DFT results

At the PBEsol on rescaled r2SCAN geometries level, a free-standing 0.77 nm thick (100) film of cubic Ir (space group Fm-3m, No. 225) (slab of 4 atomic layers, ordered Cl adlayer (6.7 atoms/nm²) on the top surface) (remark: not checked against measurements) shows an adsorption energy per Cl atom (against ½ Cl2, negative if bound, without zero-point energy) of -2.14 eV.

At the RPBE on rescaled r2SCAN geometries level, a free-standing 0.63 nm thick (100) film of Mo (space group Im-3m) (4 atomic layers, with 10.1 Cl atoms/nm² adsorbed in an ordered layer on the top face) (remark: not checked against measurements; the adsorbed atoms are so close that they probably repel and overlap) shows an adsorption energy per Cl atom (against ½ Cl2, negative if bound, without zero-point energy) of -2.34 eV.